Simulation summary

- TiHfN [Cmmm], (100) in-plane biaxial strain of -2%: PET-MAD-S 1.6 (machine-learned potential) energy relative to the unstrained structure 16.28 meV atom⁻¹, direction-averaged in-plane stress σ_ip (positive for tension) -9.780 GPa
- TaNbMoSi6 [P2], +1% uniaxial strain along [001]: PET-MAD-S 1.6 (machine-learned potential) energy relative to the unstrained structure 1.423 meV atom⁻¹, uniaxial stress (tension positive) 3.217 GPa